First-principles data

ωB97M-V//ωB97X-D3(BJ) run on gas-phase dissociation Zr(SiMe3)(OMe)3 → Zr(SiMe3)(OMe)2 + OCH3 (remark: not checked against measurements) finished: bond dissociation energy (BDE) at 0 K = 5.16 eV